{"formula": "TiNb2", "sg": "P-3m1", "xc": "r2SCAN meta-GGA", "Allen-Dynes logarithmic average frequency ωln calculated with the r2SCAN functional [meV]": 14.7, "clean-limit London penetration depth (r2SCAN) [nm]": 59, "ξ0 (clean limit, r2SCAN) [nm]": 9, "relative spread of the superconducting gap Δk across the Fermi surface in r2SCAN [%]": 16, "λ⟨ω²⟩ (r2SCAN) [meV²]": 421}
{"formula": "Y5GaAl2Si7", "sg": "P-6m2", "xc": "r2SCAN meta-GGA", "Allen-Dynes logarithmic average frequency ωln calculated with the r2SCAN functional [meV]": 15.2, "clean-limit London penetration depth (r2SCAN) [nm]": 64, "ξ0 (clean limit, r2SCAN) [nm]": 77, "relative spread of the superconducting gap Δk across the Fermi surface in r2SCAN [%]": 56, "λ⟨ω²⟩ (r2SCAN) [meV²]": 406}